InGaZnO$_{4}$ in the amorphous phase, O atom (bonded to 2 Ga and 1 Zn; 2.94 Å from the defect) at interstitial H (charge -1; as a hydroxyl; nearest metals Zn at 2.4 Å, Ga at 2.4 Å, Zn at 2.7 Å, In at 3.1 Å and In at 3.3 Å)
functional: DFT (r2SCAN)
remark: such values missed their lab check; a learned potential made the glass; metals trap two of the electrons, and in HSE06 such forms are almost never as stable as charge +1; includes a lasting rearrangement of the glass; the sign means little, as η is near 1
quadrupole coupling C_Q of ¹⁷O: 3.07 MHz
field-gradient asymmetry η: 0.90